Computed values

[r²SCAN] BaZnTi2N4 (space group P-62c): ρ_calc = 4.37 g/cm3, energy relative to competing phases = 15 meV per atom, cohesive energy E_c = 5.28 eV per atom
[r²SCAN] TiMoPt2 (space group P21/m): ΔH_f = -0.61 eV per atom
[r²SCAN] thallium metavanadate (space group Pm-3m): maximum local magnetic moment = 0.47 μ_B, saturation magnetization = 0.09 T, abs((N_↑ − N_↓)/(N_↑ + N_↓)) at E_F = 11 %, FM stabilisation energy against the most favourable competing order = 5 meV per magnetic atom
[r²SCAN] (001)-oriented Os3CuAl6 surface (space group P4/mmm): surface energy per unit area = 1.88 J m⁻²
[r²SCAN] Ag2MgZrO4 (space group P2/m): atomic volume = 13.7 Å3/atom
[r²SCAN] Pa2Se3 (space group Pnma): atomic volume = 25.1 Å3/atom
[derived from r2SCAN and from AFQMC on cohesion (with the RPA's size correction)] Be3WN4 (space group Pmn21): cohesive energy density (CED) by auxiliary-field QMC = 0.65 eV/Å³
[r2SCAN+rVV10] (10-11)-oriented NbRu3SnSb3 surface (space group R3): surface energy per unit area = 0.95 J m⁻²